Simulation summary

We ran PBE+U on TiGeSi2N4O2 (space group P1) (remark: doubtful: it includes the strain energy of another functional's geometry) and found that its alloy formation enthalpy from the Cm parent compounds GeSiN2O and TiSiN2O is 26.55 meV atom⁻¹.